gas-phase reaction FeCp2 → FeCp + Cp by a collision-limit estimate on r2SCAN-D4//PBE0-D3(BJ) (remark: not checked against measurements; a ground state's spin is unsure) -> log₁₀ of the upper-bound high-pressure-limit rate coefficient in s⁻¹ at 200 °C -26.7
(101) surface of α-cristobalite SiO2 with 4.9 Q³ silanols/nm², band of the Si-O stretch of OH bonded to Si (mixed with the motion of the slab's own bonds; the lower in wavenumber of 2 such; one mode per cell) at the reacting site after the step O-Ru(C5H5)* + H2O → O-Ru(OH)* + CpH (earlier: RuCp2 binds at O-H and loses Cp as CpH), 1.6 nm² cell by r2SCAN+rVV10 (remark: such values missed their lab check in r2SCAN+rVV10; the product may have lower forms) -> vibrational frequency in the harmonic approximation 952 cm-1, harmonic wavenumber with deuterium substituted for hydrogen 927 cm-1